First-principles data

Mg$_{3}$Al [Fmmm] | r²SCAN | lattice constant a 6.179 Å | lattice constant b 6.181 Å | lattice constant c 8.619 Å | density 2.016 g/cm³ | mean distance to the nearest neighbour 3.069 Å | mean distance from Mg to its 12 nearest neighbours 3.076 Å